Calculated properties

Task: estimate the rev-vdW-DF2 on r2SCAN+rVV10 geometries result for one Ar atom in amorphous CaMgSi2O6 network (remark: not checked against measurements; a learned potential made the glass).
Answer: solution energy at the lowest site (from the free gas, negative if bound, median over 5 cells) 0.78 eV

Task: estimate the DFT (PBEsol) result for Hf0.5Zr0.5O2, polar orthorhombic phase (Pca21) (biaxially strained (+3%) (101) film, single Hf16Zr16O64 SQS, coherent polarization reversal, O-crossing path through Pbcm (cation planes traversed)) (remark: not checked against measurements).
Answer: switching barrier 195.5 meV per formula unit and spontaneous polarization (half the charge switched along c) 73.8 μC/cm²

Q: What does RPBE ΔSCF on r2SCAN+rVV10 geometries give for a surface Ta atom (bonded to H and 10 Ta; level with the adsorbate-free surface's top heavy atom) beside reacted Ru(EtCp)2 (split into C14H17Ru (on Ta) and H (on Ta)) on adsorbate-free Ta (110) facet (adsorbate coverage of 0.81 per nm²) (remark: its lab check passed, but had no case like this; other products may be lower)?
A: The core-level Ta 4f7/2 binding energy (from the Fermi level, calibrated to one measured line) is 21.97 eV and the core-level Ta 4f7/2 binding-energy shift (relative to the substrate's own line) is 0.40 eV.

Task: estimate the r2SCAN meta-GGA result for an O atom (bonded to 2 In and 1 Ga; 3.68 Å from the defect) at interstitial H (charge +1; as a hydroxyl; nearest metals In at 2.4 Å, In at 2.4 Å, In at 3.0 Å, Ga at 3.1 Å and Ga at 3.1 Å) in amorphous InGaO_x (In/Ga = 2/1) (remark: such values missed their lab check; a learned potential made the glass).
Answer: quadrupole coupling C_Q of ¹⁷O 3.27 MHz and field-gradient asymmetry η 0.57

Task: estimate the BEEF-vdW on rescaled rev-vdW-DF2 geometries result for out-diffusion of C toward the Si/Ti-terminated C54 TiSi2(131) surface (axes a < b < c, 1.4 C atoms/nm², from its most stable site 2.15 to 4.3 Å deep to that up to 2.15 Å deep) (remark: not checked against measurements).
Answer: overall barrier (without zero-point energy) 0.60 eV

Task: estimate the r2SCAN+rVV10//rev-vdW-DF2 result for Ni(cyclo[C(CHCH3)CHCHCHCH])(EtCp) adsorbed on Al-terminated Ni2Al3(10-11) (remark: the same calculation in rev-vdW-DF2 missed its lab check; some starts fell apart, so it may be short-lived).
Answer: formation energy (against Ni(s), CH4(g) and H2(g)) 12.67 eV

Task: estimate the HSE06-D3(BJ) result for the band of the O-H stretch of weakly hydrogen-bonded OH bonded to Al (4 modes per cell) at the reacting site before the step O-H* + HfCl4 → O-HfCl3* + HCl on AlN(10-10), with one OH on each top Al and one H on each top N (0.9 nm² cell) (remark: not checked against measurements; this method's intensities are noisy here, and weak ones by twofold or more).
Answer: infrared intensity (per cell, field normal to the surface) 66 km/mol

Task: estimate the PBEsol + Kubo-Greenwood result for F randomly substituted for N in zirconium nitride [Fm-3m] (2.9 defects per 100 lattice sites, i.e. 6% of the N sublattice, static lattice, directionally averaged).
Answer: residual resistivity 25.2 μΩ cm and residual resistivity per defect concentration 8.7 μΩ cm per % of sites

Task: estimate the transition-state theory on rev-vdW-DF2//r2SCAN+rVV10 result for the reaction GaCl3(g) → GaCl2* + Cl* (dissociative adsorption) at two atoms of one trimer (bare As and bare As) on clean GaAs(111)B-2×2 (1.66 nm² cell) (remark: r2SCAN+rVV10 missed its lab check on barriers).
Answer: log10 of the rate of crossing the barrier in s⁻¹ (from the gas at 1 Torr, per free site, 400 °C) -0.7, log10 of the rate of crossing the barrier in s⁻¹ (from the gas at 1 Torr, per free site, 550 °C) -0.2, log10 of the rate of crossing the barrier in s⁻¹ (from the gas at 1 Torr, per free site, 700 °C) 0.2, log10 of the rate constant of crossing the barrier in s⁻¹ (from the adsorbed state, 400 °C) 5.2, log10 of the rate constant of crossing the barrier in s⁻¹ (from the adsorbed state, 550 °C) 6.6 and log10 of the rate constant of crossing the barrier in s⁻¹ (from the adsorbed state, 700 °C) 7.6

Q: What does optB88-vdW//rev-vdW-DF2 give for O2* dissociation to 2 O* on Rh(211) + 1.7 hfac/nm² (1.78 nm² cell, hfac: hexafluoroacetylacetonate) (remark: the same calculation in rev-vdW-DF2 missed its lab check on clean surfaces' barriers; the layer has a lower arrangement that the search missed; the search may have missed a lower arrangement of the layer)?
A: The activation barrier from the adsorbed reactant is 0.20 eV and the reverse activation barrier from the separately adsorbed products is 2.80 eV.

Task: estimate the ωB97M-V with measured sublimation enthalpies and rev-vdW-DF2's formation energy of the solid result for the reaction Co(acac)2(g) + 2 SiHCl3(g) + 3 H2(g) → CoSi2(s) + 2 CH3CCC(CH3)O(g) + 6 HCl(g) + 2 H2O(g) (acac: acetylacetonate) (remark: this method missed its lab check).
Answer: reaction enthalpy at 298 K 6.73 eV

Task: estimate the harmonic transition-state theory on rev-vdW-DF2 result for the dissociation of adsorbed CO2 into adsorbed CO and O on the Al/Ru-terminated RuAl(110) surface (remark: this method missed its lab check on barriers).
Answer: log10 of the forward rate constant in s⁻¹ (200 °C) 12.0, log10 of the forward rate constant in s⁻¹ (300 °C) 12.2, log10 of the forward rate constant in s⁻¹ (400 °C) 12.3, log10 of the backward rate constant in s⁻¹ (300 °C, per site at unit coverages) -2.3 and log10 of the reaction probability per collision from the gas (300 °C) 0.0

Q: What does r2SCAN with HSE06 band edges + a polaron self-interaction correction give for Er(Mg) in magnesium aluminate spinel [Fd-3m] (remark: the host's gap may be too narrow; this method missed its lab check; 4f levels left out)?
A: The transition level above valence band (+1/0) is 6.88 eV and the transition level below conduction band (+1/0) is 0.30 eV.

Q: What does HISS give for Au on Si's site next to S on Si's site in diamond cubic Si [Fd-3m] (net spin 2 μB at charge +1 and 1 μB at charge 0) (remark: the spin is unsure; such values missed their lab check)?
A: The vertical emission energy if radiative (electron capture at charge +1) is 0.56 eV, the vertical photoionization energy (electron release from charge 0) is 0.91 eV, the vertical emission energy if radiative (hole capture at charge 0) is 0.51 eV and the vertical photoionization energy (hole release from charge +1) is 0.86 eV.

Task: estimate the HSE06 hybrid DFT result for Ga on Hf's site next to Ga on Hf's site in HfZrO4 [Pc] (polar orthorhombic phase, Hf and Zr in alternate (001) planes, charge -1, spin 1/2, about C1 symmetry, nucleus: O with 1 Ga at 1.90 Å, 1 Zr at 2.16 Å and 1 Hf at 2.23 Å, 2.88 Å from the atom with the most spin) (remark: this charge is never the stable one).
Answer: isotropic ¹⁷O hyperfine coupling a -5.24 MHz, axial ¹⁷O hyperfine coupling b (A∥ = a + 2b) -4.94 MHz, quadrupole coupling eQVzz/h of ¹⁷O -4.07 MHz, field-gradient asymmetry η 0.68, net spin on the atom (in its Voronoi cell) 0.026 electrons and net s spin on the atom (in its PAW sphere) 0.001 electrons

Task: estimate the r2SCAN on HSE06 geometries result for the Cl(O)–Hf(Zr) pair in m-zirconia (charge 0, spin 1/2, on the O site with 3 Zr at a mean 2.09 Å, about C1 symmetry, nucleus: Zr with 6 O at 2.10 to 2.27 Å and 1 Cl at 2.44 Å, with the most spin) (remark: hardly checked against measurements for such a metal; much of the isotropic part may be the PAW potential's error; the isotropic part is numerically unsure by about 3 MHz; the orbital term is left out, and may be large; the isotropic part lacks core polarization; in a test radical the isotropic part was over 25% off the all-electron value).
Answer: isotropic ⁹¹Zr hyperfine coupling a 48.8 MHz

Task: estimate the PBEsol on HSE06 geometries result for Os(Hf) in monoclinic hafnium oxide (charge +3, spin 1/2, about C1 symmetry, nucleus: O with 1 Os at 1.84 Å and 2 Hf at 2.31 Å, 1.84 Å from the atom with the most spin).
Answer: isotropic ¹⁷O hyperfine coupling a -2.99 MHz, axial ¹⁷O hyperfine coupling b (A∥ = a + 2b) -15.3 MHz, quadrupole coupling eQVzz/h of ¹⁷O -5.02 MHz and net spin on the atom (in its Voronoi cell) 0.093 electrons

Q: What does r2SCAN-D4/SMD//B3LYP-D4 give for SiCN etching by aqueous OH⁻ plus N(CH3)4⁺ (cluster Si(CH3)(OH)2-NHSiH3, Si-N bond broken) (explicit solvation by 3 extra waters, 1 molar etchant in preassociated form, associative channel) (remark: this method missed its lab check; the change with temperature is unreliable; ωB97M-V's Si-N barriers are far below those from measured etch rates)?
A: The log10 of the Eyring rate per bond in s⁻¹ (80 °C, 1 mol/L of preassociated etchant) is 3.1.

Task: estimate the rev-vdW-DF2 result for an ordered monolayer of the sulfonic acid C6H6O3S (R-SO3H → RSO3* + H*, R = phenyl, H* on a surface anion) on uncoated wurtzite-phase ZnO (10-10) (3.98 molecules/nm², 2 per cell) (remark: this kind of calculation missed its lab check; such tilts were far too large).
Answer: mean tilt of the tails from the surface normal 32.5 degrees

Task: estimate the LAK on r2SCAN geometries result for a Ga atom (bonded to 5 O; 2.45 Å from the defect) at interstitial H (charge +1; as a hydroxyl; nearest metals Ga at 2.3 Å, Ga at 2.5 Å, In at 2.7 Å, In at 2.8 Å and Ga at 3.3 Å) in amorphous InGaO_x (In/Ga = 1/1) (remark: such values missed their lab check; a learned potential made the glass; includes a lasting rearrangement of the glass; the sign means little, as η is near 1).
Answer: quadrupole coupling C_Q of ⁷¹Ga 17.7 MHz

Q: What does HISS give for an interstitial H defect in the near-interface region of an amorphous HfO2/monolayer WS2 stack (0.4 Å into the monolayer WS2 from interface 1, bonded to 1 O at charge +1, bonded to 1 Hf at charge -1, Fermi level at the VBM of monolayer WS2, against H2 molecules) (remark: one site in one model; not checked against measurements)?
A: The formation energy (charge +1) is -2.32 eV and the formation energy (charge 0) is 1.88 eV.

Q: What does r2SCAN meta-GGA give for a Ga atom (neighbours O at 1.85, 1.93, 1.97 and 1.98 Å; nearest metal Ga at 2.68 Å; 2.09 Å from the defect) at an O vacancy holding one H (charge 0; as H on metal; the missing O was bonded to 4 Ga; nearest metals Ga at 1.7 Å, Ga at 2.0 Å, Ga at 2.1 Å, Ga at 2.1 Å and Ga at 3.3 Å) in amorphous In-Ga oxide (In:Ga = 1:2) (remark: a learned potential made the glass; this form is never the stable one in HSE06)?
A: The net s spin on the atom (in its PAW sphere) is 0.041 electrons, the net p spin on the atom (in its PAW sphere) is 0.057 electrons and the net d spin on the atom (in its PAW sphere) is 0.019 electrons.

Task: estimate the transition-state theory with Eckart tunneling on ωB97M-V//ωB97X-D3(BJ) result for the gas-phase protolysis WH2Cp2 + CH3CH(CH3)OH → WH(CH3CH(CH3)O)Cp2 + H2 (remark: this method missed its lab check on rates).
Answer: log10 of the rate constant in cm³ molecule⁻¹ s⁻¹ (100 °C, high-pressure limit) -47.2, log10 of the rate constant in cm³ molecule⁻¹ s⁻¹ (200 °C, high-pressure limit) -40.5, log10 of the rate constant in cm³ molecule⁻¹ s⁻¹ (300 °C, high-pressure limit) -36.1 and log10 of the rate constant in cm³ molecule⁻¹ s⁻¹ (400 °C, high-pressure limit) -33.0

Task: estimate the r2SCAN-D4//ωB97X-D3(BJ) result for the gas-phase dissociative electron attachment e⁻ + LaCp2H → LaCpH + Cp⁻ (remark: not checked against measurements).
Answer: thermochemical threshold energy at 0 K 2.41 eV

Task: estimate the r2SCAN meta-GGA result for vacancy-mediated migration of Co in tantalum nitride [P-62m] (replacing tantalum, with a tantalum-site vacancy as its partner).
Answer: Bader charge of Co (in the lowest state) 0.60 e, magnetic moment of Co (in the lowest state) 1.90 μB, relaxation volume (in the lowest state) -5.8 Å³ and shortest Co-N distance (in the lowest state) 2.02 Å

Q: What does rev-vdW-DF2 give for SiH3Cl adsorbed on the CH3O-precovered Si-terminated NbSi2(10-12) surface (7.8 CH3O/nm²) (A = 1.53 nm²) (remark: this method missed its lab check on clean surfaces; the surface itself rearranges; an adsorbed state may be short-lived; it may split as it lands; it binds differently on the clean surface)?
A: The change in adsorption energy from the clean surface (positive if weaker) is 0.76 eV.

Task: estimate the r2SCAN ΔSCF result for an O atom (neighbours Zn at 1.96 Å (which has 4 O), Zn at 1.99 Å (3 O), Zn at 2.06 Å (4 O), Zn at 2.10 Å (5 O); 2.49 Å from the defect) at an O vacancy (charge 0; the missing O was bonded to 1 Ga and 2 Zn; nearest metals Zn at 1.6 Å, Zn at 1.6 Å, Ga at 1.6 Å, Zn at 3.2 Å and Zn at 3.4 Å) in amorphous GaZnO_x (Ga/Zn = 1/5) (remark: not checked against measurements; a learned potential made the glass).
Answer: core-level O 1s binding-energy shift (relative to its element's mean in the defect-free film) -0.40 eV

Task: estimate the HSE06 hybrid DFT result for Au(Sc) in ordered Sc0.125Al0.875N [Cm] (chemically ordered alloy) (remark: a charge may not be stable; the carriers may be the host's own).
Answer: highest stable charge 2 e

Task: estimate the r2SCAN meta-GGA result for interstitial F in the coincidence interface of θ-CuAl2(001), terminated by Al, with WC-type TaN(0001), terminated by Ta (1 solute per 1.08 nm², 3:15 surface unit cell match, twist angle 15°, TaN strain 0.1% and -3.7%) (remark: this method missed its lab check; an idealized interface, with no sites tried inside the TaN; the host has moments that may be an artifact; the conductor would break within itself first; the fracture surfaces are metastable).
Answer: Rice-Wang change in the work of separation per solute atom (negative if embrittling) (solute on the TaN fracture surface) -1.27 eV and change in the work of separation per area (solute on the TaN fracture surface) -0.19 J/m²

Task: estimate the PBEsol ΔSCF on HSE06 geometries result for a Hf atom (bonded to 5 O at 1.89 to 2.17 Å; 2.9 Å from the defect's centre; 2.8 Å into the amorphous Hf0.5Zr0.5O2 from the SiO2/Hf0.5Zr0.5O2 interface nearest the channel's lower face) at interstitial H (charge +1; 4.9 Å into the amorphous Hf0.5Zr0.5O2 from the SiO2/Hf0.5Zr0.5O2 interface nearest the channel's upper face) in a stack of Hf0.5Zr0.5O2/SiO2 on Si(001) (remark: atoms' shifts narrowly missed their lab check; one small model of the interface; without the defect, a final state kept from drawing electrons into an empty level; a final state kept from drawing electrons into an empty level; the frozen core made Hf's shifts 21% too large in test molecules).
Answer: core-level Hf 4f binding-energy shift (relative to the same atom without the defect) 0.10 eV, initial-state part of the Hf 4f shift (relative to the same atom without the defect) 0.10 eV and final-state (screening) part of the Hf 4f shift (relative to the same atom without the defect) 0.00 eV

Q: What does r2SCAN meta-GGA give for a Zn atom (bonded to 3 O and 1 H; to 4 O without the defect; 1.71 Å from the defect) at interstitial H (charge -1; as H on metal; nearest metals Zn at 1.6 Å, Zn at 1.7 Å, In at 2.9 Å, In at 2.9 Å and Zn at 3.0 Å) in amorphous In-Ga-Zn oxide (In:Ga:Zn = 1:1:4) (remark: not checked against measurements; a learned potential made the glass; usually not the lowest form at this charge; without the cell's charged background, about 0.2 eV higher per unit of positive charge; with the core hole its sign may differ)?
A: The initial-state Zn 1s binding-energy shift (relative to its element's mean in the defect-free film) is 0.24 eV and the initial-state Zn 1s binding-energy shift (relative to the same atom without the defect) is 0.11 eV.

Q: What does PBE0-D3(BJ) on r2SCAN+rVV10 geometries give for the reaction Ga-O + NH3 → Ga-NH2 + H-O of one molecule with one Ga-O bond in amorphous InGaZnO4 network (for cleavage of one typical Ga–O bond of length 1.84 Å, Ga center bound to 4 O, departing O bound to 2 Ga and 1 Zn, angles at O of 111° and 113° to the bond) (remark: barely checked against measurements; a learned potential made the glass; other bonds change too; probably about 0.2 eV too low, to judge by coupled cluster on molecules; the search is unsure in glasses with a metal; includes the molecule's move from another atom, where it may react more easily; the attacked bond doesn't fully break)?
A: The activation barrier (from the molecule's lowest state beside the bond) is 1.51 eV.